Calculated properties

Calculations on WS3 (space group Pm-3m) with MACE-MPA-0 (machine-learned potential) (remark: doubtful: it includes the strain energy of another functional's geometry) yield an E$_{f}$ of 0.05 eV/atom.

Calculations on AuAlTe2 (space group P-3m1) with r²SCAN yield an E$_{f}$ of -0.11 eV/atom.

Calculations on TaVCN (space group P4/mmm, No. 123) with PET-MAD-S 1.6 (machine-learned potential) yield an E$_{f}$ of -0.89 eV/atom.

Calculations on CdCo$_{6}$Ge$_{6}$ (space group P6/mmm, No. 191) with PBEsol yield an E$_{f}$ of -0.20 eV/atom.